First-principles data

crystal, symmetry, functional, shear modulus of elasticity [GPa], Young modulus [GPa]
Mn4RuTa5, "P4/mmm, tetragonal", r²SCAN, 126, 326
Nb3Te2, "I4/mmm, tetragonal", r2SCAN+rVV10, 33, 84